Relaxed structures from a DFT study of these cases:
- MoCl5 adsorbed on a full inhibitor layer of phenylphosphonic acid (bound by PhPO3H2 → PC6H6O3* + ½ H2; 2.0 per nm²) on bare Mo(110)
- the reaction MoCl5 → MoCl4* + Cl* at a full inhibitor layer of phenylphosphonic acid (bound by PhPO3H2 → PC6H6O3* + ½ H2; 2.0 per nm²) on bare Mo(110)
- MoCl5 adsorbed on a full inhibitor layer of phenylphosphonic acid (bound by PhPO3H2 → PC6H6O3* + ½ H2; 2.0 per nm²), less one molecule per cell, on bare Mo(110)
- the reaction MoCl5 → MoCl4* + Cl* at a full inhibitor layer of phenylphosphonic acid (bound by PhPO3H2 → PC6H6O3* + ½ H2; 2.0 per nm²), less one molecule per cell, on bare Mo(110)

They can include metastable forms and reference structures, such as a clean host or a free molecule. Learned potentials proposed many of the starting structures, and made any amorphous part.

A slab (C12Cl5H12Mo89O6P2, net moment 0.9 μB), relaxed in r2SCAN+rVV10 with the first 44 atoms held:
126
Lattice="12.9631 0 0 -6.1003 11.8623 0 0 0 25" pbc="T T F"
Mo 6.482 0 6
Mo 9.15 0.539 6
Mo 11.819 1.078 6
Mo 1.525 1.618 6
Mo 4.194 2.157 6
Mo 6.863 2.696 6
Mo 9.532 3.235 6
Mo -0.762 3.774 6
Mo 1.906 4.314 6
Mo 4.575 4.853 6
Mo 7.244 5.392 6
Mo -3.05 5.931 6
Mo -0.381 6.47 6
Mo 2.288 7.01 6
Mo 4.957 7.549 6
Mo 7.625 8.088 6
Mo -2.669 8.627 6
Mo 0 9.166 6
Mo 2.669 9.706 6
Mo 5.338 10.245 6
Mo -4.957 10.784 6
Mo -2.288 11.323 6
Mo 0 0 8.223
Mo 2.669 0.539 8.223
Mo 5.338 1.078 8.223
Mo 8.007 1.618 8.223
Mo 10.676 2.157 8.223
Mo 0.381 2.696 8.223
Mo 3.05 3.235 8.223
Mo 5.719 3.774 8.223
Mo 8.388 4.314 8.223
Mo -1.906 4.853 8.223
Mo 0.763 5.392 8.223
Mo 3.431 5.931 8.223
Mo 6.1 6.47 8.223
Mo 8.769 7.01 8.223
Mo -1.525 7.549 8.223
Mo 1.144 8.088 8.223
Mo 3.813 8.627 8.223
Mo 6.482 9.166 8.223
Mo -3.813 9.706 8.223
Mo -1.144 10.245 8.223
Mo 1.525 10.784 8.223
Mo 4.194 11.323 8.223
Mo 9.138 0.539 10.441
Mo 6.856 2.706 10.41
Mo 4.581 4.869 10.417
Mo -3.036 5.946 10.433
Mo 2.282 7.012 10.435
Mo -2.677 8.623 10.447
Mo 0.014 9.156 10.422
Mo 5.349 10.256 10.399
Mo 6.482 -0.001 10.472
Mo 11.829 1.076 10.451
Mo 1.536 1.609 10.454
Mo 4.211 2.157 10.469
Mo 9.523 3.262 10.454
Mo -0.774 3.75 10.479
Mo 1.911 4.311 10.47
Mo 7.259 5.399 10.458
Mo -0.381 6.444 10.461
Mo 4.946 7.578 10.458
Mo 7.619 8.084 10.464
Mo 2.67 9.702 10.486
Mo -4.964 10.774 10.485
Mo -2.287 11.323 10.482
Mo 3.076 3.211 12.536
Mo 3.869 8.645 12.547
Mo 12.849 0.031 12.598
Mo 2.739 0.538 12.618
Mo 5.359 1.12 12.643
Mo 7.957 1.617 12.594
Mo 8.381 4.327 12.55
Mo 0.81 5.362 12.579
Mo 6.121 6.498 12.634
Mo -1.533 7.538 12.605
Mo -3.88 9.74 12.6
Mo -1.091 10.181 12.617
Mo 4.191 11.367 12.584
Mo 10.647 2.23 12.653
Mo 0.389 2.698 12.663
Mo 5.714 3.782 12.674
Mo -2.002 4.898 12.737
Mo 3.467 5.917 12.669
Mo 8.784 7.116 12.679
Mo 1.153 8.034 12.7
Mo 6.474 9.23 12.721
Mo 1.53 10.745 12.719
Cl 8.878 0.24 14.489
O -3.683 10.88 14.472
O 4.199 0.818 14.572
C 4.163 4.251 14.642
C 6.511 5.011 14.714
C 4.64 6.68 14.733
C -1.481 8.688 14.719
Mo -1.337 2.923 14.849
C 3.69 5.614 14.846
C 6.081 6.411 14.798
O 8.59 7.334 14.779
C -0.434 7.701 14.793
O 6.629 9.041 14.793
C 1.289 9.457 14.826
C -1.142 10.095 14.827
C 0.252 10.473 14.759
H 3.467 3.46 14.945
C 5.565 3.941 14.853
Cl 0.749 4.212 14.851
C 0.94 8.071 14.926
Cl 0.197 0.95 14.962
H 7.537 4.808 15.028
H -2.475 8.382 15.033
H -0.708 6.71 15.13
H 4.33 7.669 15.078
P -2.348 11.307 15.12
Cl -2.537 4.973 15.166
H 0.484 11.452 15.16
H 5.856 3.018 15.338
P 7.181 7.688 15.267
H 2.241 9.741 15.254
H 2.772 5.773 15.392
H 1.618 7.397 15.431
Cl 10.416 1.985 16.599
O -2.603 11.451 16.678
H 2.774 0.198 16.884
O 7.22 7.753 16.858
H 7.457 8.625 17.195
